DFT (r2SCAN) run on RuNO2F6 (#65), 6 GPa finished: magnetic moment per atom = 0.30 μB/atom
r2SCAN+rVV10+SOC run on Be2Ge2P3Sb (#5) finished: volume = 19.1 Å³ per atom